Simulation summary

cubic ordered ZnSe$_{0.25}$S$_{0.75}$ (P-43m), Er dopant on a Zn site (ErZn), atomically ordered alloy, growth limit most favourable to defect formation, erbium and zinc chemical potentials of -2.94 and 0 eV, respectively, measured from the elements / r²SCAN with HSE06 band edges (remark: the guest's 4f shell is frozen; not checked against measurements) / formation energy E$_f$ of the defect with charge +1 for a Fermi level at the top of the valence band: -0.45 eV / formation energy E$_f$ of the defect with charge -1 for a Fermi level at the top of the valence band: 5.48 eV / formation energy for E$_F$ in the middle of the band gap: 1.07 eV
InAlP2 (P-4m2), Ge on P's site, in the growth that favours it most, with chemical potentials relative to the elements of 0 eV for Ge and -0.76 eV for P / r²SCAN with HSE06 band edges (remark: the defect may not keep this charge in a larger cell; not checked against measurements) / formation energy E$_f$ of the defect with charge +2 for a Fermi level at the top of the valence band: 1.69 eV
cubic ordered Mg$_{0.25}$Zn$_{0.75}$Se (P-43m), interstitial N (N$_\text{i}$), ordered phase of the alloy, optimal growth conditions for incorporation, N chemical potential -1.03 eV relative to its elemental reference / r²SCAN with HSE06 band edges (remark: a lower state may be missing; an unsure finite-size correction; not checked against measurements) / formation energy E$_f$ of the defect with charge -3 for a Fermi level at the top of the valence band: 12.25 eV
Mg3CdTe4 (P-43m), Ge on Te's site, an ordered alloy, with the pure elements as reservoirs / HSE (remark: not checked against measurements) / formation energy E$_f$ of the defect with charge -2 for a Fermi level at the top of the valence band: 7.55 eV
MgAl$_2$O$_4$ spinel (Fd-3m), Pt dopant on a Mg site (PtMg), growth conditions chosen to minimise the dopant's formation energy, chemical potentials of 0 eV (Pt) and -5.14 eV (Mg) referenced to the elements / r²SCAN with HSE06 band edges (remark: an unsure finite-size correction; not checked against measurements) / formation energy E$_f$ of the defect with charge +3 for a Fermi level at the top of the valence band: -1.50 eV
orthorhombic PbZrO$_3$, Cr dopant on a Pb site (CrPb), 4g site, CN = 4 (O), average bond length 2.50 Å, in the chemical-potential limit that most favours it, Δμ_Cr = -2.4 eV and Δμ_Pb = 0 eV vs. the elements / r²SCAN with HSE06 band edges (remark: not converged with the cell's size; not checked against measurements) / formation energy E$_f$ of the defect with charge -2 for a Fermi level at the top of the valence band: 9.18 eV
GaAlSb2 (P-4m2), Sc on Ga's site, an ordered alloy, in the growth that favours it most, with chemical potentials relative to the elements of -2.27 eV for Sc and -0.41 eV for Ga / r²SCAN+rVV10 with HSE06 band edges (remark: not checked against measurements) / formation energy E$_f$ of the defect with charge 0 for a Fermi level at the top of the valence band: 1.53 eV / formation energy E$_f$ of the defect with charge -1 for a Fermi level at the top of the valence band: 3.02 eV / formation energy for E$_F$ in the middle of the band gap: 1.53 eV
zinc blende ZnS (F-43m), P dopant on a S site (PS), growth conditions chosen to minimise the dopant's formation energy, chemical potentials of -0.4 eV (P) and -1.77 eV (S) referenced to the elements / r²SCAN with HSE06 band edges (remark: not checked against measurements) / formation energy E$_f$ of the defect with charge -1 for a Fermi level at the top of the valence band: 2.32 eV / formation energy for E$_F$ in the middle of the band gap: 0.63 eV